Calculated properties

Q: What does PET-MAD-S 1.6 (machine-learned potential) give for Mo2P3F3 (Cmmm) (at 3 GPa)?
A: The mean atomic volume is 19.7 Å³/atom.

Q: What does PET-OMat-S (machine-learned potential) give for TiWNi2 (P4/mmm, No. 123)?
A: The mean atomic volume is 13.3 Å³/atom.

Task: estimate the PET-OMat-S (machine-learned potential) result for half-Heusler TmNiBi.
Answer: mean atomic volume 22.1 Å³/atom

Q: What does DFT (r2SCAN) give for Ti2V2Si3Pd (Pm) (+2% uniaxial strain along [001])?
A: The mean atomic volume is 14.7 Å³/atom.

Task: estimate the PBE+D3(BJ) result for HfZrS2Se2 (Pm, No. 6) (under uniaxial strain of +0.8% in the [010] direction).
Answer: mean atomic volume 23.1 Å³/atom

Task: estimate the DFT (r2SCAN) result for silver cobalt oxide (R-3m, No. 166) (under uniaxial strain of +0.75% in the [0001] direction).
Answer: mean atomic volume 10.9 Å³/atom

Task: estimate the PET-OMat-S (machine-learned potential) result for In4PAs3 (Pmm2).
Answer: mean atomic volume 28.8 Å³/atom

Task: estimate the PET-MAD-S 1.6 (machine-learned potential) result for BaSrGa8 (C2/m) (-1% uniaxial strain along [100]).
Answer: mean atomic volume 21.5 Å³/atom